Calculated properties

Q: What does DFT (PBE) give for Ni4TbSi in Cmmm, orthorhombic?
A: The distance from silicon to the furthest atom in its first coordination sphere is 2.406 Å.

Task: estimate the DFT (PBEsol) result for thortveitite-type In2Si2O7 (-2.4% uniaxial strain along [100]).
Answer: distance from silicon to the furthest atom in its first coordination sphere 1.648 Å and strain averaged over the two transverse directions 0.856 %